Simulation summary

* amorphous Si3N4 with 4.3 NH2 and 4.3 NH per nm², carrying the product of RuO4 → RuO4* (with new covalent bonds), reaction RuO2(μ-O)2* + H2 → (RuO2(μ-O)2·H2)* (with its H-H bond parted), surface cell area 1.16 nm²: optB88-vdW//r²SCAN+rVV10 (remark: not checked against measurements; a spin crossing wasn't calculated; its edge-sharing tetrahedra may be unusually reactive; one patch of a glass that a learned potential made; the precursor's own reaction is doubtful; the slab has a lower form) surface reaction barrier starting from the adsorbed state 0.62 eV, ETS − E(separated reactants) 0.50 eV
* F-terminated Si(100)-(2×1) (one F per dimer atom), etch step (*Si)2(*SiF)Si• + CH3Cl(g) → (*Si)2(*SiF)SiCl + CH3(g) (the dangling bond taking Cl from CH3Cl), cell area 1.18 nm²: rev-vdW-DF2//r²SCAN+rVV10 (remark: r2SCAN+rVV10 missed its lab check on barriers; semilocal DFT tends to lower or remove radicals' barriers) E_act (adsorbed reactants → TS) 0.25 eV, relative TS energy (separated reactants = 0) -0.12 eV, reverse barrier from the adsorbed products 0.29 eV, overall reaction barrier, taken as the greatest climb from any state to a later one on the energy profile including desorption 0.25 eV